First-principles data

AlAsS3 in C2/m, holes
functional: r2SCAN+SOC
remark: The undoped crystal's own electrons and holes change the coefficient by 10 μV/K or more up to 10¹⁸ per cm³ at 900 K, and the second set's often at heavier doping and lower temperature too. Those values hang on the gap, and on giving electrons and holes the same relaxation time. r2SCAN usually makes a gap too narrow. HSE06 gives these bands a gap of 1.98 eV
thermopower at 300 K for a doping level of 1e+18 cm⁻³: 659 μV K⁻¹
thermopower at 300 K for a doping level of 1e+19 cm⁻³: 460 μV K⁻¹
thermopower at 300 K for a doping level of 1e+20 cm⁻³: 262 μV K⁻¹
thermopower at 300 K for a doping level of 1e+21 cm⁻³: 71 μV K⁻¹

Bi2S3 in C2/m, holes
functional: HSE06+SOC
thermopower at 300 K for a doping level of 1e+18 cm⁻³: 501 μV K⁻¹
thermopower at 300 K for a doping level of 1e+19 cm⁻³: 304 μV K⁻¹
thermopower at 300 K for a doping level of 1e+20 cm⁻³: 127 μV K⁻¹
thermopower at 300 K for a doping level of 1e+21 cm⁻³: 39 μV K⁻¹

Mg5Te4S in I-4m2, electrons
functional: r2SCAN+SOC
thermopower at 300 K for a doping level of 1e+18 cm⁻³: -333 μV K⁻¹
thermopower at 300 K for a doping level of 1e+19 cm⁻³: -153 μV K⁻¹
thermopower at 300 K for a doping level of 1e+20 cm⁻³: -46 μV K⁻¹

Cd4ZnSe5 in R3m, holes
functional: HSE06+SOC
thermopower at 300 K for a doping level of 1e+18 cm⁻³: 448 μV K⁻¹
thermopower at 300 K for a doping level of 1e+19 cm⁻³: 260 μV K⁻¹
thermopower at 300 K for a doping level of 1e+20 cm⁻³: 117 μV K⁻¹
thermopower at 300 K for a doping level of 1e+21 cm⁻³: 43 μV K⁻¹

KMgCl3 in P4/mbm, electrons
functional: HSE06+SOC
thermopower at 300 K for a doping level of 1e+18 cm⁻³: -374 μV K⁻¹
thermopower at 300 K for a doping level of 1e+19 cm⁻³: -187 μV K⁻¹
thermopower at 300 K for a doping level of 1e+20 cm⁻³: -55 μV K⁻¹

AgPt2S4 in P2/m, holes
functional: r2SCAN+SOC
remark: The undoped crystal's own electrons and holes change the coefficient by 10 μV/K or more up to 10¹⁸ per cm³ at 600 K and up to 10¹⁹ at 900 K, and the second set's often at heavier doping and lower temperature too. Those values, of which some even have their sign reversed, hang on the gap, and on giving electrons and holes the same relaxation time. r2SCAN usually makes a gap too narrow. HSE06 gives these bands a gap of 1.12 eV
thermopower at 300 K for a doping level of 1e+18 cm⁻³: 492 μV K⁻¹
thermopower at 300 K for a doping level of 1e+19 cm⁻³: 296 μV K⁻¹
thermopower at 300 K for a doping level of 1e+20 cm⁻³: 120 μV K⁻¹
thermopower at 300 K for a doping level of 1e+21 cm⁻³: 32 μV K⁻¹

RhSnTe in P21/c, electrons
functional: HSE06+SOC
thermopower at 300 K for a doping level of 1e+18 cm⁻³: -497 μV K⁻¹
thermopower at 300 K for a doping level of 1e+19 cm⁻³: -313 μV K⁻¹
thermopower at 300 K for a doping level of 1e+20 cm⁻³: -167 μV K⁻¹
thermopower at 300 K for a doping level of 1e+21 cm⁻³: -57 μV K⁻¹

Na2PtO3 in Fddd, holes
functional: r2SCAN+SOC
thermopower at 300 K for a doping level of 1e+18 cm⁻³: 705 μV K⁻¹
thermopower at 300 K for a doping level of 1e+19 cm⁻³: 507 μV K⁻¹
thermopower at 300 K for a doping level of 1e+20 cm⁻³: 311 μV K⁻¹
thermopower at 300 K for a doping level of 1e+21 cm⁻³: 132 μV K⁻¹

LaMgCuP2 in P3m1, holes
functional: HSE06+SOC
thermopower at 300 K for a doping level of 1e+18 cm⁻³: 469 μV K⁻¹
thermopower at 300 K for a doping level of 1e+19 cm⁻³: 276 μV K⁻¹
thermopower at 300 K for a doping level of 1e+20 cm⁻³: 112 μV K⁻¹
thermopower at 300 K for a doping level of 1e+21 cm⁻³: 44 μV K⁻¹

Bi5CuS8 in C2, n-type conduction
functional: r2SCAN+SOC
remark: The undoped crystal's own electrons and holes change the coefficient by 10 μV/K or more up to 10¹⁹ per cm³ at 300 K, up to 10²⁰ at 600 K and up to 10²⁰ at 900 K, and the second set's often at heavier doping and lower temperature too. Those values hang on the overlap, and on giving electrons and holes the same relaxation time. r2SCAN can close a real gap. HSE06 gives these bands a gap of 0.32 eV
thermopower at 300 K for a doping level of 1e+18 cm⁻³: -27 μV K⁻¹
thermopower at 300 K for a doping level of 1e+19 cm⁻³: -53 μV K⁻¹
thermopower at 300 K for a doping level of 1e+20 cm⁻³: -61 μV K⁻¹

Na2Se2 in P63/mmc, holes
functional: HSE06+SOC
thermopower at 300 K for a doping level of 1e+18 cm⁻³: 476 μV K⁻¹
thermopower at 300 K for a doping level of 1e+19 cm⁻³: 286 μV K⁻¹
thermopower at 300 K for a doping level of 1e+20 cm⁻³: 149 μV K⁻¹
thermopower at 300 K for a doping level of 1e+21 cm⁻³: 87 μV K⁻¹

chalcopyrite CdGeP2, n-type conduction
functional: r2SCAN+SOC
thermopower at 300 K for a doping level of 1e+18 cm⁻³: -214 μV K⁻¹
thermopower at 300 K for a doping level of 1e+19 cm⁻³: -81 μV K⁻¹
thermopower at 300 K for a doping level of 1e+20 cm⁻³: -99 μV K⁻¹
thermopower at 300 K for a doping level of 1e+21 cm⁻³: -52 μV K⁻¹

Th3Sb4 in I-43d, electrons
functional: HSE06+SOC
thermopower at 300 K for a doping level of 1e+18 cm⁻³: -3 μV K⁻¹
thermopower at 300 K for a doping level of 1e+19 cm⁻³: -144 μV K⁻¹
thermopower at 300 K for a doping level of 1e+20 cm⁻³: -63 μV K⁻¹
thermopower at 300 K for a doping level of 1e+21 cm⁻³: -34 μV K⁻¹

Ba3(PSe4)(PO4) in P-1, holes
functional: HSE06+SOC
thermopower at 300 K for a doping level of 1e+18 cm⁻³: 512 μV K⁻¹
thermopower at 300 K for a doping level of 1e+19 cm⁻³: 314 μV K⁻¹
thermopower at 300 K for a doping level of 1e+20 cm⁻³: 120 μV K⁻¹
thermopower at 300 K for a doping level of 1e+21 cm⁻³: 26 μV K⁻¹

Pt2TeSe3 in C2/m, n-type conduction
functional: r2SCAN+SOC
remark: The undoped crystal's own electrons and holes change the coefficient by 10 μV/K or more up to 10¹⁹ per cm³ at 300 K, up to 10²⁰ at 600 K and up to 10²⁰ at 900 K, and the second set's often at heavier doping and lower temperature too. Those values hang on the gap, and on giving electrons and holes the same relaxation time. r2SCAN usually makes a gap too narrow. HSE06 gives these bands a gap of 0.30 eV
thermopower at 300 K for a doping level of 1e+18 cm⁻³: -75 μV K⁻¹
thermopower at 300 K for a doping level of 1e+19 cm⁻³: -152 μV K⁻¹
thermopower at 300 K for a doping level of 1e+20 cm⁻³: -135 μV K⁻¹
thermopower at 300 K for a doping level of 1e+21 cm⁻³: -51 μV K⁻¹

Nb2Se9 in P-1, holes
functional: HSE06+SOC
thermopower at 300 K for a doping level of 1e+18 cm⁻³: 645 μV K⁻¹
thermopower at 300 K for a doping level of 1e+19 cm⁻³: 447 μV K⁻¹
thermopower at 300 K for a doping level of 1e+20 cm⁻³: 252 μV K⁻¹
thermopower at 300 K for a doping level of 1e+21 cm⁻³: 88 μV K⁻¹

CdAlCl4 in P-1, holes
functional: HSE06+SOC
remark: The holes are so heavy that they may hop rather than move in bands, which the calculation assumes
thermopower at 300 K for a doping level of 1e+18 cm⁻³: 747 μV K⁻¹
thermopower at 300 K for a doping level of 1e+19 cm⁻³: 548 μV K⁻¹
thermopower at 300 K for a doping level of 1e+20 cm⁻³: 351 μV K⁻¹
thermopower at 300 K for a doping level of 1e+21 cm⁻³: 154 μV K⁻¹

Ge4SeS3 in Pm, holes
functional: HSE06+SOC
thermopower at 300 K for a doping level of 1e+18 cm⁻³: 498 μV K⁻¹
thermopower at 300 K for a doping level of 1e+19 cm⁻³: 306 μV K⁻¹
thermopower at 300 K for a doping level of 1e+20 cm⁻³: 145 μV K⁻¹
thermopower at 300 K for a doping level of 1e+21 cm⁻³: 60 μV K⁻¹

Zn(N3)2 in C2, holes
functional: r2SCAN+SOC
thermopower at 300 K for a doping level of 1e+18 cm⁻³: 595 μV K⁻¹
thermopower at 300 K for a doping level of 1e+19 cm⁻³: 398 μV K⁻¹
thermopower at 300 K for a doping level of 1e+20 cm⁻³: 211 μV K⁻¹
thermopower at 300 K for a doping level of 1e+21 cm⁻³: 90 μV K⁻¹

In2AlAsSe3 in Cm, holes
functional: HSE06+SOC
thermopower at 300 K for a doping level of 1e+18 cm⁻³: 575 μV K⁻¹
thermopower at 300 K for a doping level of 1e+19 cm⁻³: 377 μV K⁻¹
thermopower at 300 K for a doping level of 1e+20 cm⁻³: 184 μV K⁻¹
thermopower at 300 K for a doping level of 1e+21 cm⁻³: 36 μV K⁻¹

Sr7H12Cl2 in P-6, holes
functional: HSE06+SOC
thermopower at 300 K for a doping level of 1e+18 cm⁻³: 723 μV K⁻¹
thermopower at 300 K for a doping level of 1e+19 cm⁻³: 525 μV K⁻¹
thermopower at 300 K for a doping level of 1e+20 cm⁻³: 328 μV K⁻¹
thermopower at 300 K for a doping level of 1e+21 cm⁻³: 138 μV K⁻¹

LiBH4 in Pnma, n-type conduction
functional: HSE06+SOC
thermopower at 300 K for a doping level of 1e+18 cm⁻³: -704 μV K⁻¹
thermopower at 300 K for a doping level of 1e+19 cm⁻³: -505 μV K⁻¹
thermopower at 300 K for a doping level of 1e+20 cm⁻³: -310 μV K⁻¹
thermopower at 300 K for a doping level of 1e+21 cm⁻³: -131 μV K⁻¹

Cu2BeSiS4 in I-42m, holes
functional: HSE06+SOC
thermopower at 300 K for a doping level of 1e+18 cm⁻³: 551 μV K⁻¹
thermopower at 300 K for a doping level of 1e+19 cm⁻³: 355 μV K⁻¹
thermopower at 300 K for a doping level of 1e+20 cm⁻³: 170 μV K⁻¹
thermopower at 300 K for a doping level of 1e+21 cm⁻³: 59 μV K⁻¹

Ba4MgSi2N6 in Fddd, n-type conduction
functional: r2SCAN+SOC
thermopower at 300 K for a doping level of 1e+18 cm⁻³: -545 μV K⁻¹
thermopower at 300 K for a doping level of 1e+19 cm⁻³: -348 μV K⁻¹
thermopower at 300 K for a doping level of 1e+20 cm⁻³: -161 μV K⁻¹
thermopower at 300 K for a doping level of 1e+21 cm⁻³: -37 μV K⁻¹

Cs2S3 in Cmc21, n-type conduction
functional: HSE06+SOC
thermopower at 300 K for a doping level of 1e+18 cm⁻³: -478 μV K⁻¹
thermopower at 300 K for a doping level of 1e+19 cm⁻³: -283 μV K⁻¹
thermopower at 300 K for a doping level of 1e+20 cm⁻³: -113 μV K⁻¹
thermopower at 300 K for a doping level of 1e+21 cm⁻³: -27 μV K⁻¹

Pt5InP in P4/mmm, n-type conduction
functional: HSE06+SOC
thermopower at 300 K for a doping level of 1e+18 cm⁻³: -1 μV K⁻¹
thermopower at 300 K for a doping level of 1e+19 cm⁻³: -1 μV K⁻¹
thermopower at 300 K for a doping level of 1e+20 cm⁻³: -1 μV K⁻¹
thermopower at 300 K for a doping level of 1e+21 cm⁻³: -3 μV K⁻¹

Zr3Ni4Sb2As2 in I-42m, electrons
functional: HSE06+SOC
thermopower at 300 K for a doping level of 1e+18 cm⁻³: -406 μV K⁻¹
thermopower at 300 K for a doping level of 1e+19 cm⁻³: -220 μV K⁻¹
thermopower at 300 K for a doping level of 1e+20 cm⁻³: -118 μV K⁻¹
thermopower at 300 K for a doping level of 1e+21 cm⁻³: -49 μV K⁻¹

MoO2Br2 in Cc, holes
functional: HSE06+SOC
thermopower at 300 K for a doping level of 1e+18 cm⁻³: 580 μV K⁻¹
thermopower at 300 K for a doping level of 1e+19 cm⁻³: 384 μV K⁻¹
thermopower at 300 K for a doping level of 1e+20 cm⁻³: 204 μV K⁻¹
thermopower at 300 K for a doping level of 1e+21 cm⁻³: 85 μV K⁻¹

OsSbTe in P21/c, holes
functional: r2SCAN+SOC
remark: The undoped crystal's own electrons and holes change the coefficient by 10 μV/K or more up to 10¹⁹ per cm³ at 900 K, and the second set's often at heavier doping and lower temperature too. Those values hang on the gap, and on giving electrons and holes the same relaxation time. r2SCAN usually makes a gap too narrow. HSE06 gives these bands a gap of 1.34 eV
thermopower at 300 K for a doping level of 1e+18 cm⁻³: 620 μV K⁻¹
thermopower at 300 K for a doping level of 1e+19 cm⁻³: 423 μV K⁻¹
thermopower at 300 K for a doping level of 1e+20 cm⁻³: 235 μV K⁻¹
thermopower at 300 K for a doping level of 1e+21 cm⁻³: 95 μV K⁻¹

NiP2Se6 in C2, electrons
functional: r2SCAN+SOC
remark: The undoped crystal's own electrons and holes change the coefficient by 10 μV/K or more up to 10¹⁹ per cm³ at 300 K, up to 10²⁰ at 600 K and up to 10²¹ at 900 K, and the second set's often at heavier doping and lower temperature too. Those values hang on the gap, and on giving electrons and holes the same relaxation time. r2SCAN usually makes a gap too narrow. HSE06 gives these bands a gap of 0.56 eV
thermopower at 300 K for a doping level of 1e+18 cm⁻³: -139 μV K⁻¹
thermopower at 300 K for a doping level of 1e+19 cm⁻³: -411 μV K⁻¹
thermopower at 300 K for a doping level of 1e+20 cm⁻³: -239 μV K⁻¹
thermopower at 300 K for a doping level of 1e+21 cm⁻³: -84 μV K⁻¹

Bi4Si3O12 in I-43d, n-type conduction
functional: r2SCAN+SOC
thermopower at 300 K for a doping level of 1e+18 cm⁻³: -703 μV K⁻¹
thermopower at 300 K for a doping level of 1e+19 cm⁻³: -504 μV K⁻¹
thermopower at 300 K for a doping level of 1e+20 cm⁻³: -306 μV K⁻¹
thermopower at 300 K for a doping level of 1e+21 cm⁻³: -106 μV K⁻¹

PdSO3 in P21/m, holes
functional: r2SCAN+SOC
remark: The undoped crystal's own electrons and holes change the coefficient by 10 μV/K or more up to 10¹⁹ per cm³ at 900 K, and the second set's often at heavier doping and lower temperature too. Those values hang on the gap, and on giving electrons and holes the same relaxation time. r2SCAN usually makes a gap too narrow. HSE06 gives these bands a gap of 2.38 eV
thermopower at 300 K for a doping level of 1e+18 cm⁻³: 630 μV K⁻¹
thermopower at 300 K for a doping level of 1e+19 cm⁻³: 432 μV K⁻¹
thermopower at 300 K for a doping level of 1e+20 cm⁻³: 240 μV K⁻¹
thermopower at 300 K for a doping level of 1e+21 cm⁻³: 87 μV K⁻¹